a test of r2SCAN+rVV10's magnetic order (no splitting calculated) predicts that monoclinic Ru2ClF5 (C2) has a HSE06 mean altermagnetic band splitting of 0.000 eV.

a study of an altermagnet's splitting in HSE06 (with r2SCAN+U's k-mesh correction) predicts that monoclinic Cr2O(PO4) (C2/c) has a HSE06 mean altermagnetic band splitting of 0.057 eV.

a test of r2SCAN's magnetic order (no splitting calculated) predicts that K3RuO4 (I-42m) has a HSE06 mean altermagnetic band splitting of 0.000 eV.

a study of an altermagnet's splitting in HSE06 (with r2SCAN's k-mesh correction) predicts that CuSiO3 (Pnma) (remark: from a coarse k-mesh) has a HSE06 mean altermagnetic band splitting of 0.020 eV.

a test of r2SCAN+rVV10's magnetic order (no splitting calculated) gives rhombohedral BaRuCl6 (R-3m) a HSE06 mean altermagnetic band splitting of 0.000 eV.

a test of r2SCAN+U's magnetic order (no splitting calculated) gives rhombohedral Na3MnCr3O8 (R-3m) a HSE06 mean altermagnetic band splitting of 0.000 eV.

a study of an altermagnet's splitting in HSE06 (with r2SCAN's k-mesh correction) predicts that Co2Ge3S8 (I-4) has a HSE06 mean altermagnetic band splitting of 0.096 eV.

a test of r2SCAN's magnetic order (no splitting calculated) predicts that ReP2O7 (R-3) has a HSE06 mean altermagnetic band splitting of 0.000 eV.

a test of r2SCAN+U's magnetic order (no splitting calculated) predicts that szomolnokite (FeSO4·H2O) (C2/c) has a HSE06 mean altermagnetic band splitting of 0.000 eV.

a study of an altermagnet's splitting in HSE06 (with r2SCAN+U+rVV10's k-mesh correction) predicts that VF4 (P21/c) has a HSE06 mean altermagnetic band splitting of 0.016 eV.

a study of an altermagnet's splitting in HSE06 (with r2SCAN's k-mesh correction) gives orthorhombic nickel(II) tellurite (NiTeO3) (Pnma) (remark: from a coarse k-mesh) a HSE06 mean altermagnetic band splitting of 0.033 eV.

a study of an altermagnet's splitting in HSE06 (with r2SCAN+rVV10's k-mesh correction) predicts that monoclinic FeNb2S4 (Pc) (remark: from a coarse k-mesh) has a HSE06 mean altermagnetic band splitting of 0.017 eV.

a study of an altermagnet's splitting in HSE06 (with r2SCAN's k-mesh correction) predicts that Li2MnCrO4 (C2/c) (remark: from a coarse k-mesh) has a HSE06 mean altermagnetic band splitting of 0.080 eV.

a test of r2SCAN's magnetic order (no splitting calculated) predicts that monoclinic Ba2MnO3 (C2/c) has a HSE06 mean altermagnetic band splitting of 0.000 eV.

a study of an altermagnet's splitting in HSE06 (with r2SCAN+rVV10's k-mesh correction) gives tetragonal CdMn4Se5 (I-4) (remark: from a coarse k-mesh) a HSE06 mean altermagnetic band splitting of 0.050 eV.

a study of an altermagnet's splitting in HSE06 (with r2SCAN+U+rVV10's k-mesh correction) gives orthorhombic KFeBr3 (Pnma) a HSE06 mean altermagnetic band splitting of 0.005 eV.

a test of r2SCAN's magnetic order (no splitting calculated) predicts that orthorhombic AgMgPt2O6 (Cmmm) has a HSE06 mean altermagnetic band splitting of 0.000 eV.

a test of r2SCAN+rVV10's magnetic order (no splitting calculated) predicts that tetragonal K5CoO2S (P4/mmm) has a HSE06 mean altermagnetic band splitting of 0.000 eV.

a study of an altermagnet's splitting in HSE06 (with r2SCAN's k-mesh correction) predicts that RbMn2SbS (I4mm) has a HSE06 mean altermagnetic band splitting of 0.248 eV.

a study of an altermagnet's splitting in HSE06 (with r2SCAN's k-mesh correction) gives Sr3Ca3Mn4O14 (Cm) (remark: from a coarse k-mesh) a HSE06 mean altermagnetic band splitting of 0.006 eV.

a study of an altermagnet's splitting in HSE06 (with r2SCAN's k-mesh correction) gives monoclinic SrCdOsO5 (C2/c) (remark: from a coarse k-mesh) a HSE06 mean altermagnetic band splitting of 0.056 eV.

a test of r2SCAN+U+rVV10's magnetic order (no splitting calculated) predicts that hexagonal CsVBr3 (P63/mmc) has a HSE06 mean altermagnetic band splitting of 0.000 eV.

a test of r2SCAN+U's magnetic order (no splitting calculated) gives KCoPO4·H2O (Pc) a HSE06 mean altermagnetic band splitting of 0.000 eV.

a study of an altermagnet's splitting in HSE06 (with r2SCAN+U+rVV10's k-mesh correction) predicts that β-TiCl3 (P63/mcm) has a HSE06 mean altermagnetic band splitting of 0.006 eV.

a study of an altermagnet's splitting in HSE06 (with r2SCAN's k-mesh correction) predicts that orthorhombic BaNiS2 (I212121) has a HSE06 mean altermagnetic band splitting of 0.051 eV.

a test of r2SCAN's magnetic order (no splitting calculated) predicts that monoclinic trisilver tetroxide (Ag3O4) (P21/c) has a HSE06 mean altermagnetic band splitting of 0.000 eV.

a test of r2SCAN+U's magnetic order (no splitting calculated) predicts that monoclinic NiVO(AsO4) (C2/c) has a HSE06 mean altermagnetic band splitting of 0.000 eV.

a study of an altermagnet's splitting in HSE06 (with r2SCAN+rVV10's k-mesh correction) gives Co2I3Cl (P42nm) (remark: from a coarse k-mesh) a HSE06 mean altermagnetic band splitting of 0.009 eV.

a study of an altermagnet's splitting in HSE06 (with r2SCAN's k-mesh correction) predicts that orthorhombic copper(II) oxysulfate (Cu2O(SO4)) (Fddd) has a HSE06 mean altermagnetic band splitting of 0.078 eV.

a study of an altermagnet's splitting in HSE06 (with r2SCAN's k-mesh correction) gives orthorhombic CoICl (Pna21) (remark: from a coarse k-mesh) a HSE06 mean altermagnetic band splitting of 0.031 eV.

a test of r2SCAN's magnetic order (no splitting calculated) predicts that monoclinic GaRuO4 (P21/c) has a HSE06 mean altermagnetic band splitting of 0.000 eV.

a test of r2SCAN+U's magnetic order (no splitting calculated) predicts that monoclinic Mn2O3(OH) (P21) has a HSE06 mean altermagnetic band splitting of 0.000 eV.